hydroxylated α-cristobalite SiO2(101) (single silanols, 4.9 OH/nm²), band of the antisymmetric Si-O stretch of O bonded to C and Si (mixed with the O-C stretch of CH3 bonded to O; 2 modes per cell) at the reacting site after the step O-H* + Si(nPr)(OMe)3 → O-Si(OMe)3* + C3H8, 1.6 nm² cell / GGA-PBEsol (remark: not checked against measurements; the product may have lower forms) / IR intensity per cell with the field normal to the surface 33 km/mol